Crystal & Symmetry & Case & Functional & Formation energy [eV] \\
\hline
SiGe & Cm & V_Ge (q = 0) (next to 2 Ge and 2 Si), 30-atom cell, Ge-rich & PET-MAD-S 1.6 (machine-learned potential) & 3.51 \\
Al7Cu & P2/m & V_Al (q = 0) (site 4 of 5), 32-atom cell, Al-rich & PET-MAD-S 1.6 (machine-learned potential) & 0.71 \\
NbMoN2 & P-6m2 & neutral Mo vacancy, 36-atom cell, from the pure elements & PET-OMat-S (machine-learned potential) & 0.13 \\
cubic indium nitride & - & V_In (q = 0), 32-atom cell, N-rich & PET-OMat-S (machine-learned potential) & 6.17 \\